Simulation summary

| Crystal | Symmetry | Case | Theory | Remark | Valence band maximum below the vacuum level [eV] |
|---|---|---|---|---|---|
| ordered InP₀.₅As₀.₅ | #160 | (112̄0) slab, 6.3 Å thin film | r²SCAN+D4 | - | 5.25 |
| Sb₂SSeTe | #160 | 2D sheet, 3L | r²SCAN+rVV10 | doubtful | 5.74 |
| In₂NP | #156 | (112̄0) slab, 5.8 Å thin film | r²SCAN | - | 5.34 |
| ordered Cd₀.₅Zn₀.₅Cl₂ | #10 | 2D sheet, 1L | PBE0@PBE | - | 9.21 |
| GST | #2 | (110) slab, 10.1 Å thin film | HSE | doubtful: the step to a band edge, which was taken from another method's bands, may not hold here | 4.89 |
| diamond cubic silicon | - | (111) slab, hydrogen-terminated film, 12.5 Å thick | DFT-LDA | - | 4.88 |
| In2SeS | P3m1 | sheet, 3 layers | optB88-vdW | doubtful | 5.84 |
| GeSe | - | sheet | HSEsol | - | 4.83 |
| boron nitride | #187 | 2D sheet, 4L | revTPSS | doubtful | 5.85 |
| mercury telluride | - | (110) surface slab, thickness ~12 Å, Se replacing the outermost Te atoms | SCAN | - | 5.19 |
| cubic scandium nitride | - | (001) slab, 4.5 Å thin film | GGA-PBE | - | 3.36 |
| Hg5Se4Te | I-4m2 | (100) surface, 4.4 Å film | HSE | - | 5.66 |